Simulation summary

At the DFT-PBEsol level, Al(111) with 25% of its top-layer atoms replaced by Mn (remark: the added element's arrangement is assumed) shows a Mn d-band center relative to EF, topmost layer of -0.47 eV.